crystal	symmetry	theory	result	experiment
wurtzite ZnO	P63mc	r2SCAN meta-GGA	density 5.72 g/cm3; cohesive energy of the solid 3.79 eV/atom	density = 5.66 g/cm³ (300 K), cohesive energy = 728.18 kJ/mol (atomisation enthalpy at 298 K)
PtIrLaSi2	P4/nmm	r2SCAN meta-GGA	density 10.83 g/cm3; cohesive energy of the solid 6.40 eV/atom; total density of states (TDOS) at EF 0.308 per eV per atom	-